Formula; Space group; Case; Theory; Remark; Substitution energy [eV]
Cd2ZnTe3; P1; As substituting for Te (site 6 of 6), 1 in 12; WC; doubtful: it includes the strain energy of another functional's geometry; 1.13
L12 Pd3Fe; #221; Ag atom occupying a Fe lattice site, 1 in 8; r2SCAN; -; 0.34
Al5InAs5Sb; #6; Se atom occupying an As lattice site (site 2 of 5), 1 in 20; LDA; doubtful: it includes the strain energy of another functional's geometry; 0.27
Ir8Cr; #139; Au atom occupying an Ir lattice site (next to 1 Cr and 11 Ir), 1 in 24; PBEsol; -; 1.14
W2SSe3; #156; Mo atom occupying a W lattice site (site 4 of 4), 1 in 12; rVV10; -; -0.41
InZr2N MAX phase; -; B atom occupying a N lattice site, 1 in 8; r²SCAN+D3(BJ); -; 2.10
Ga4PAsSb2; #82; S atom occupying a P lattice site, 1 in 4; SevenNet-l3i5 (machine-learned potential); -; 0.09
molybdic anhydride-II; #11; Zr atom occupying a Mo lattice site, 1 in 8; HSE06; doubtful: it includes the strain energy of another functional's geometry; 0.27
Zn3Rh2MgSi2; #156; As atom occupying a Si lattice site (site 1 of 2), 1 in 8; BEEF-vdW; -; 0.53
In2S3; I41/amd; As substituting for S (site 1 of 3), 1 in 24; r2SCAN; -; 2.37
SnSrNa2Cl6; #146; Zn atom occupying a Na lattice site (site 1 of 2), 1 in 8; HSE06; doubtful: it includes the strain energy of another functional's geometry; 3.63
AgY4; #87; Au atom occupying an Ag lattice site, 1 in 5; r²SCAN+SOC; -; -1.30
MnTiO4; #14; P atom occupying an O lattice site (next to 1 Mn and 2 Ti), 1 in 24; AM05; doubtful: it includes the strain energy of another functional's geometry; 4.70
Pb3Zr5Se; #193; Te atom occupying a Se lattice site, 1 in 4; HSE06; -; 1.67
wurtzstannite HgCu2GeS4; -; Ga atom occupying a Ge lattice site, 1 in 4; r²SCAN+SOC; -; -0.86
Cu2Au3Ge; #123; Sb atom occupying a Ge lattice site, 1 in 4; r²SCAN-L; doubtful: it includes the strain energy of another functional's geometry; 0.01